Simulation summary

rev-vdW-DF2 gives an adlayer of CH3O on Si-terminated HfSi(210) (axes b < c < a) (1.07 nm² cell) an electron work function at a surface coverage of 0.9 nm⁻² of 4.18 eV, a mean net charge per adsorbate from Bader analysis, coverage 0.9 per nm² of -0.57 e, an electron work function at a surface coverage of 1.9 nm⁻² of 3.99 eV, a mean net charge per adsorbate from Bader analysis, coverage 1.9 per nm² of -0.58 e, an electron work function at a surface coverage of 3.7 nm⁻² of 3.84 eV and a mean net charge per adsorbate from Bader analysis, coverage 3.7 per nm² of -0.59 e.

r2SCAN+rVV10 gives a surface O atom (bonded to Si, and to Zr of the adsorbate; 0.3 Å below the adsorbate-free surface's top heavy atom) beside the adsorbed product of the step O-Zr(NMe2)3* + NH3 → O-Zr(NH2)(NMe2)2* + HNMe2 (earlier: Zr(NMe2)4 binds at O-H and loses NMe2 as HNMe2) on α-cristobalite SiO2 (101) with silanol number αOH = 4.9 nm⁻² (single silanols) (surface concentration Γ = 0.61 nm⁻²) (remark: the product may have lower forms) a bond length d(O-Si) of 1.59 Å and a distance from surface O to the bonded Zr atom of the adsorbate of 2.00 Å.

PBEsol gives interstitial N at the metastable form of the coincidence interface of Si-terminated NiSi2(111) with O-terminated α-quartz SiO2(0001) (one solute per 0.88 nm² of interface, lattice-matched at 7:4 surface cells with a 19.1° twist, mismatch strain of 2.4% and 2.4% taken up by SiO2) (remark: not checked against measurements; an idealized interface, with no sites tried inside the SiO2; the partner has distorted; the clean interface may be only metastable) an interstitial segregation energy from bulk NiSi2 at the lowest-energy segregation site (negative if exothermic) of -2.66 eV.

ωB97M-V//ωB97X-D3(BJ) gives the gas-phase dissociative ionization e⁻ + BCl(NMe2) → BCl⁺ + NMe2 + 2 e⁻ (remark: not checked against measurements) a thermochemical threshold Eth(0 K) of 13.49 eV.

HSE06 on r2SCAN geometries predicts that a Zn atom (bonded to 4 O; 3.48 Å from the defect) at an O vacancy holding one H (charge +1; as H on metal; the missing O was bonded to 2 In and 2 Zn; nearest metals Zn at 1.9 Å, In at 2.1 Å, In at 2.3 Å, Zn at 2.9 Å and Zn at 3.5 Å) in amorphous ternary oxide containing indium and zinc in a mole ratio of 1 to 2 (remark: such values missed their lab check; a learned potential made the glass) has a C_Q(⁶⁷Zn) of -12.2 MHz.

HSE06 predicts that Si dangling bond with two Si and one O back bonds near the Si(001)/Al2O3 interface (0.6 Å beneath the top (001) surface of Si in contact with Al2O3, interface 1) (remark: one site in one model) has a total spin magnetization in charge state -1 of 0.00 Bohr magnetons, a shortest interatomic distance from the Si atom to a bonded neighbour, O, charge state -1 of 1.81 Å and an IAO charge of the Si atom, charge state -1 of 0.21 e.

HSE06-D3(BJ)//r2SCAN+rVV10 gives the reaction Si2H5* → SiH* + SiH4(g) (elimination from an adsorbed fragment; the group's SiH3 leaves with one of its own H atoms) at two bonded surface atoms (Ge-Si2H5 and Ge-H) on otherwise H-terminated Ge(110) (lateral cell area of 1.36 nm²) (remark: not checked against measurements) an energy of reaction to the separated products of 2.08 eV, a ΔE_rxn (adsorbed products, before desorption) of 1.76 eV and an energy required to desorb the gaseous product of 0.32 eV.

r2SCAN+rVV10 gives the reaction GeH4(g) + Cl* → H* + GeH3Cl(g) (exchange with a surface group; the two bonds swap partners) at a surface Si atom on Cl-covered Si(110) (1.25 nm² cell) (remark: includes the strain of a crowded layer) a new H-Si bond length in the product of 1.48 Å.

r2SCAN + T-matrix and Boltzmann transport gives Be on Al's site in alpha-Al2O3 in R-3c (charge +3, Be relaxed off the site, no free-carrier scattering, 1e20 defects/cm³, averaged over directions) (remark: this method missed its lab check on dopants that give free carriers; the defect's scattering is probably a little low) a relative decrease in lattice thermal conductivity κL at 300 K of 26 % and an additional thermal resistivity at 300 K of 9.1 m K/kW.

ωB97X-D3(BJ) predicts that the transition state of the gas-phase reaction Zr(N(CH3)2)4 + HOSiH2OSiH2OH → Zr(OSiH2OSiH2OH)(N(CH3)2)3 + HN(CH3)2 (singlet path; path: proton relay through the neighboring OH; second reactant: a molecular model of a pair of neighbouring silanols; surface modeled: silica) has a d(Zr–N) of the breaking bond of 2.20 Å, a MBO(Zr–N) for the breaking bond of 0.55, a H-O distance (shorter breaking bond) of 0.98 Å, a H-O Mayer bond order (shorter breaking bond) of 0.84, a H-O distance (longer breaking bond) of 1.10 Å and a H-O Mayer bond order (longer breaking bond) of 0.66.

LAK on r2SCAN geometries predicts that a Ga atom (bonded to 4 O; 3.73 Å from the defect) at an O vacancy (charge 0; the missing O was bonded to 1 In, 2 Ga and 1 Zn; nearest metals In at 1.4 Å, Ga at 1.8 Å, Zn at 2.5 Å, Ga at 2.5 Å and Ga at 3.5 Å) in amorphous InGaZnO_x (In/Ga/Zn molar ratio 1/2/1) (remark: such values missed their lab check; a learned potential made the glass; the sign means little, as η is near 1) has a quadrupole interaction constant C_Q of the ⁷¹Ga nucleus of -22.7 MHz.

CCSD(T)//ωB97X-D3(BJ) gives H⁺ fragment ion production via e⁻ + BH3(AsH3) → BH2(AsH3) + H⁺ + 2e⁻ in the gas phase (remark: not checked against measurements) a thermochemical threshold Eth(0 K) of 17.64 eV.

rev-vdW-DF2 gives CH2CH2I* on Pt(111) a total net Bader charge summed over the adsorbate atoms of 0.35 e, a ΔΦ_ads at an area of 1.29 nm² per adsorbate of -1.01 eV and an ω_max of the adsorbate (harmonic) of 3056 cm^-1.

B2GP-PLYP-D3(BJ)//ωB97X-D3(BJ) predicts that the gas-phase dissociative ionization e⁻ + Al(EtCp)Me → AlMe⁺ + EtCp + 2 e⁻ (remark: not checked against measurements) has a thermochemical threshold Eth(0 K) of 9.65 eV.

rev-vdW-DF2//r2SCAN+rVV10 gives the reaction HCl(g) → Cl(surface) + 1/2 H2(g) on initially bare RuAl(110), after adsorbing 4.0 Cl per nm² (1.00 nm² cell) (remark: r2SCAN+rVV10 missed its lab check; r2SCAN+rVV10's magnetism here may be an artefact) a ΔEr averaged over coverage from 0 to this value of -1.41 eV.

rev-vdW-DF2 predicts that N2 adsorbed on Si-terminated IrSi(011) (axes b < a < c) has an adsorption-induced change in zero-point energy of 0.02 eV, a total net Bader charge summed over the adsorbate atoms of -0.03 e, a ΔΦ_ads at an area of 1.57 nm² per adsorbate of -0.02 eV and an ω_max of the adsorbate (harmonic) of 2343 cm^-1.